crystal, symmetry, system, theory, remark, result
the reaction Mo(CO)* → Mo* + CO* on Si-terminated tetragonal MoSi2(112), -, -, harmonic transition-state theory on rev-vdW-DF2, this method missed its lab check on barriers, "log10 of the forward rate constant in s⁻¹ (200 °C) -0.3; log10 of the forward rate constant in s⁻¹ (300 °C) 1.9; log10 of the forward rate constant in s⁻¹ (400 °C) 3.4; log10 of the backward rate constant in s⁻¹ (300 °C, per site at unit coverages) 13.0"
gas-phase reaction Li(NEtMe) → LiH + MeN=CHMe, -, -, transition-state theory on r²SCAN-D4//PBE0-D3(BJ), not checked against measurements; the saddle lies below the separated products, log10 of the high-pressure rate constant in s⁻¹ (200 °C) 2.3; log10 of the high-pressure rate constant in s⁻¹ (300 °C) 4.9; log10 of the high-pressure rate constant in s⁻¹ (400 °C) 6.8
H2O2(aq) + In(OH)2(OGa(OH)2(H2O))(H2O)(aq) → Ga(OH)2(OOH)(H2O)(aq) + In(OH)3(H2O)(aq), -, "1 M in pure H2O, no dissociation, no explicit solvent waters", DLPNO-CCSD(T)/CBS//B3LYP-D4 plus ωB97M-V/SMD solvation, checked against only a few measurements, Gibbs energy of reaction at 25 °C 39.9 kJ/mol
Si-O bond breaking by H2O in the water-solvated Si(OH)3-OSi(OH)3 cluster model of SiO2, -, "1 further explicit water, in pure water, associative path", r²SCAN-D4/SMD//B3LYP-D4, this method missed its lab check; the change with temperature is unreliable, "log10 of the Eyring rate per bond in s⁻¹ (80 °C, in pure water) -2.9; log10 of the Eyring rate per bond in s⁻¹ (160 °C, in pure water) -1.7"
oxygen interstitial close to the amorphous HfO2/amorphous In3GaZn2O8 interface, -, "distance to interface 1 = 5.9 Å, in a-HfO2, local coordination 2 Hf + 1 O at q = +2, 3 Hf at q = -2", HSE, one site in one model; this method missed its lab check, effective correlation energy U (charge 0) 3.24 eV
alpha-As2Te3, C2/m, "Hf on As's site, on the 4i site with 6 Te neighbours at a mean 2.87 Å", DD-RSH-CAM, this method missed its lab check, highest stable charge 1 e; lowest stable charge 0.00 e
In-substituted wurtzite AlN (8.33% of all cation sites) with neighboring c-plane cation layers filled one by one, -, "Al44In4N48 periodic cell, no epitaxial constraint, relaxed lattice", DFT-LDA, the same calculation in HSE06 missed its lab check, computed band gap (counting any defect levels) 3.34 eV
gaseous POF2⁺, -, "singlet, cation of: difluorooxophosphorus", ωB97X-D3(BJ), -, zero-point energy 0.299 eV
CHCCHC* + O* -> CCHCC* + OH* on Ir (211), -, -, rev-vdW-DF2, -, C-H distance in the transition state (breaking bond) 1.53 Å; H-O distance in the transition state (forming bond) 1.13 Å; magnitude of the transition state's imaginary frequency (rigid slab) 848 cm-1; net Bader charge on the adsorbate in the transition state -1.24 e; zero-point correction to the forward barrier -0.15 eV
adlayer of Cp on Al-terminated γ-TiAl(110), -, surface cell area 1.83 nm², rev-vdW-DF2, "not checked against measurements; the surface itself rearranges; at best metastable in rev-vdW-DF2; a forced packing, past saturation", "mean formation energy per adsorbate (5.5 per nm², against CH4(g) and H2(g)) 6.22 eV"
Be-doped wurtzite ZnO with Be on 8.33% of cation sites, -, "0 GPa, Zn44Be4O48 quasirandom supercell, single configuration", r²SCAN, the same calculation in HSE06 missed its lab check, computed band gap (counting any defect levels) 1.51 eV
rock salt Al0.83Sc0.17N with Ga on 16.7% of the cation sites, -, "stress-free, one quasi-random Al32Sc8Ga8N48 cell", r²SCAN+rVV10, -, lattice constant a 4.155 Å